DFT results

compound  case  theory  remark  result
cyclo[C(C(CH3)2)CH(O)CHC(CH2)CHCH]* → cyclo[C(C(CH2)(CH3))CH(O)CHC(CH2)CHCH]* + H* on Ru(0001)  -  harmonic transition-state theory on r2SCAN+rVV10//rev-vdW-DF2  the same calculation in rev-vdW-DF2 missed its lab check on barriers  log10 k_fwd (s⁻¹) at 200 °C 13.0; log10 k_fwd (s⁻¹) at 300 °C 13.1; log10 k_fwd (s⁻¹) at 400 °C 13.1; base-10 logarithm of the per-site reverse rate constant in s⁻¹ at 300 °C and unit coverages 4.6
RuF4* → RuF3* + F* on the Al-terminated RuAl(100) surface  -  harmonic transition-state theory on optB88-vdW//rev-vdW-DF2  the same calculation in rev-vdW-DF2 missed its lab check on barriers; further bonds break past the saddle  log10 k_fwd (s⁻¹) at 200 °C 7.3; log10 k_fwd (s⁻¹) at 300 °C 8.4; log10 k_fwd (s⁻¹) at 400 °C 9.2; base-10 logarithm of the per-site reverse rate constant in s⁻¹ at 300 °C and unit coverages 8.9
SiH3Cl* → SiH2Cl* + H* on Mo(110)  -  harmonic transition-state theory on RPBE//rev-vdW-DF2  it probably has a faster way to split; no saddle, as the path falls straight to the products  log10 k_fwd (s⁻¹) at 200 °C 10.7; log10 k_fwd (s⁻¹) at 300 °C 11.1; log10 k_fwd (s⁻¹) at 400 °C 11.4; base-10 logarithm of the per-site reverse rate constant in s⁻¹ at 300 °C and unit coverages 6.9; log10 of the probability of reaction per surface impingement from the gas at 300 °C 0.0
reaction Hf(N(CH3)2)2* → Hf(CH3NCH2)(N(CH3)2)* + H* on Si-terminated HfSi(210) (axes b < c < a)  -  harmonic transition-state theory on rev-vdW-DF2  this method missed its lab check on barriers; the barrier may be too low, as DFT didn't follow the whole path  log10 k_fwd (s⁻¹) at 200 °C 7.2; log10 k_fwd (s⁻¹) at 300 °C 8.2; log10 k_fwd (s⁻¹) at 400 °C 8.9; base-10 logarithm of the per-site reverse rate constant in s⁻¹ at 300 °C and unit coverages 8.0
reaction Ni(CH3N(CH3)CHCH(CH3)O)(dmap)* → Ni(dmap)* + CH3N(CH3)CHCH(CH3)O* on Ni/Si-terminated NiSi(111)  dmap: 1-dimethylamino-2-propoxide  harmonic transition-state theory on optB88-vdW//rev-vdW-DF2  the same calculation in rev-vdW-DF2 missed its lab check on barriers; the saddle has no imaginary mode on a rigid slab; the barrier may be too low, as DFT didn't follow the whole path  log10 k_fwd (s⁻¹) at 200 °C 10.7; log10 k_fwd (s⁻¹) at 300 °C 11.1; log10 k_fwd (s⁻¹) at 400 °C 11.4; base-10 logarithm of the per-site reverse rate constant in s⁻¹ at 300 °C and unit coverages -2.1
elementary step MoOI4* + * → MoI4* + O* on tetragonal MoSi2(112) with Si termination  -  harmonic transition-state theory on RPBE//rev-vdW-DF2  the surface itself rearranges; an earlier saddle may be higher  log10 k_fwd (s⁻¹) at 200 °C 6.0; log10 k_fwd (s⁻¹) at 300 °C 7.1; log10 k_fwd (s⁻¹) at 400 °C 7.8
RhCl(PF3)2(ad) + SiCl3(ad) → Rh(PF3)2(ad) + SiCl4(ad) on RhSi(011) (MnP prototype, Si termination, b < a < c)  -  harmonic transition-state theory on r2SCAN+rVV10//rev-vdW-DF2  the same calculation in rev-vdW-DF2 missed its lab check on barriers; further bonds break past the saddle  log10(k_f/s⁻¹) at 200 °C, per site at unit coverages -1.8; log10(k_f/s⁻¹) at 300 °C, per site at unit coverages 0.8; log10(k_f/s⁻¹) at 400 °C, per site at unit coverages 2.6; base-10 logarithm of the per-site reverse rate constant in s⁻¹ at 300 °C and unit coverages 8.2
dissociation step *CCHCHCCHCHCHCO → *CHCHCHCCHCHC + *CO on the (211) facet of Rh  -  harmonic transition-state theory on r2SCAN+rVV10//rev-vdW-DF2  the same calculation in rev-vdW-DF2 missed its lab check on barriers; the slab's lower magnetic state isn't used  log10 k_fwd (s⁻¹) at 200 °C 10.3; log10 k_fwd (s⁻¹) at 300 °C 10.9; log10 k_fwd (s⁻¹) at 400 °C 11.3; base-10 logarithm of the per-site reverse rate constant in s⁻¹ at 300 °C and unit coverages -1.3
AlH(CH3)2I* -> AlH(CH3)2* + I* on γ-TiAl(110) with Al termination  -  harmonic transition-state theory on r2SCAN+rVV10//rev-vdW-DF2  the same calculation in rev-vdW-DF2 missed its lab check on barriers; an adsorbate has partly split; only an estimate, as no saddle converged; the slab's lower magnetic state isn't used  log10 k_fwd (s⁻¹) at 200 °C 9.8; log10 k_fwd (s⁻¹) at 300 °C 10.2; log10 k_fwd (s⁻¹) at 400 °C 10.5
HCN* → CN* + H* on Ir(111)  -  harmonic transition-state theory on r2SCAN+rVV10//rev-vdW-DF2  the same calculation in rev-vdW-DF2 missed its lab check on barriers  log10 k_fwd (s⁻¹) at 200 °C 3.7; log10 k_fwd (s⁻¹) at 300 °C 5.4; log10 k_fwd (s⁻¹) at 400 °C 6.7; base-10 logarithm of the per-site reverse rate constant in s⁻¹ at 300 °C and unit coverages 3.3; log10 of the probability of reaction per surface impingement from the gas at 300 °C 0.0
Ta(NH3)Cl3* dissociation to Ta(NH2)Cl3* + H* over ε-TaN(10-11) with N termination  -  harmonic transition-state theory on rev-vdW-DF2  this method missed its lab check on barriers; further bonds break past the saddle  log10 k_fwd (s⁻¹) at 200 °C 6.7; log10 k_fwd (s⁻¹) at 300 °C 7.7; log10 k_fwd (s⁻¹) at 400 °C 8.4; base-10 logarithm of the per-site reverse rate constant in s⁻¹ at 300 °C and unit coverages -3.6
the reaction cyclo[CH(CH2CH3)CH2CH2CH2CH2]* → cyclo[C(CH2CH3)CH2CH2CH2CH2]* + H* on Ni-terminated δ-Ni2Si(100) (axes b < a < c)  -  harmonic transition-state theory on RPBE//rev-vdW-DF2  the reactant is unbound in this method, so this means little  log10 k_fwd (s⁻¹) at 200 °C 0.0; log10 k_fwd (s⁻¹) at 300 °C 2.1; log10 k_fwd (s⁻¹) at 400 °C 3.6
SiCl3OC(CH3)(CHC(CH3)(O))(ads) → SiCl2OC(CH3)(CHC(CH3)(O))(ads) + Cl(ads) on NiSi2(111) (Si-terminated)  -  harmonic transition-state theory on optB88-vdW//rev-vdW-DF2  the same calculation in rev-vdW-DF2 missed its lab check on barriers; a lower, chelated state may have been missed  log10 k_fwd (s⁻¹) at 200 °C 2.8; log10 k_fwd (s⁻¹) at 300 °C 4.5; log10 k_fwd (s⁻¹) at 400 °C 5.7
BH2* → BH* + H* on Co(0001)  -  harmonic transition-state theory on optB88-vdW//rev-vdW-DF2  the same calculation in rev-vdW-DF2 missed its lab check on barriers  log10 k_fwd (s⁻¹) at 200 °C 12.2; log10 k_fwd (s⁻¹) at 300 °C 12.4; log10 k_fwd (s⁻¹) at 400 °C 12.6; base-10 logarithm of the per-site reverse rate constant in s⁻¹ at 300 °C and unit coverages 11.7
cyclo[CCCHCHCH]* to CCHCHCHC* over Al-terminated Al3Ta(110)  -  harmonic transition-state theory on optB88-vdW//rev-vdW-DF2  the same calculation in rev-vdW-DF2 missed its lab check on barriers  log10 k_fwd (s⁻¹) at 200 °C 5.6; log10 k_fwd (s⁻¹) at 300 °C 6.9; log10 k_fwd (s⁻¹) at 400 °C 7.8; common logarithm of the rate constant of the back reaction in s⁻¹ at 300 °C 8.5